Calculated properties

According to r²SCAN, Ga$_{2}$LaMgNi$_{2}$ (#164) has a bulk modulus K of 89 GPa.
At the r2SCAN+rVV10 level, Se$_{4}$Sn$_{2}$Zr (#55) shows a bulk modulus K of 21 GPa.
At the r²SCAN level, AuIn$_{2}$Y (#139) shows a bulk modulus K of 73 GPa.
At the r²SCAN level, CoLaRhSn$_{2}$ (#129) shows a bulk modulus K of 97 GPa.
At the r²SCAN level, ZrCoSi (Pnma) shows a bulk modulus K of 165 GPa.
At the r2SCAN+rVV10 level, DyRbTe$_{3}$Zn (#63) shows a bulk modulus K of 24 GPa.
According to r²SCAN, BaCa2MgSi2O8 (P-3m1) has a bulk modulus K of 116 GPa.
At the r²SCAN level, Co$_{3}$FeSc$_{2}$ (#166) shows a bulk modulus K of 138 GPa.